[r2SCAN] cubic O3SrV, (110) surface, a half layer of O termination above SrVO: surface energy = 1.3 J/m2
[r2SCAN] MoPt3Si4 (space group Pnma, no. 62), (001) surface, Si termination above Pt: surface energy = 1.8 J/m2
[r2SCAN] AlFeSi2 (space group Cmcm, no. 63), (001) surface, Si termination above FeAl: surface energy = 1.8 J/m2
[r2SCAN+U] CoLa3O6 (space group Cmc2_1, no. 36), (110) surface, O termination above La, O and Co: surface energy = 0.8 J/m2
[r2SCAN] AlC3Ta4 (space group P6_3/mmc, no. 194), (10-10) surface, Al (out of Ta4Al) termination above 4 Ta (out of Ta4Al) and 6 C: surface energy = 2.4 J/m2
[r2SCAN] chalcopyrite-type LiN2P, (001) surface, a half layer of N termination above LiP: surface energy = 2.6 J/m2
[r2SCAN] CuGd2O14S2Te2 (space group P-1, no. 2), (011) surface, a half layer of O termination above O, a half layer of S, O, a half layer of O and Gd: surface energy = 0.5 J/m2
[r2SCAN] bcc elemental chromium, (110) surface, Cr termination above Cr: surface energy = 2.8 J/m2; vs experiment: Cr (bcc, Im-3m): mean surface energy = 2.2 J/m²
[r2SCAN] thorium oxide telluride (space group P4/nmm, no. 129), (001) surface, Te termination above Th: surface energy = 0.1 J/m2
[r2SCAN] BaLa2S5Zn (space group I4/mcm, no. 140), (112) surface, a half layer of Zn2S2 termination above S: surface energy = 0.6 J/m2
[r2SCAN] barium chromate(VI) (space group Pnma, no. 62), (100) surface, BaO termination above O: surface energy = 0.6 J/m2
[r2SCAN] CrSi2-type niobium digermanide, (11-21) surface, NbGe2 termination above NbGe2 and NbGe2: surface energy = 1.5 J/m2